Calculations on Au2In (Fd-3m) with DFT (r2SCAN) yield a volume of 20.4 Å³/atom.
Calculations on CaAu₂Te₂ (P-3m1) with DFT (LDA) yield a volume of 26.3 Å³/atom.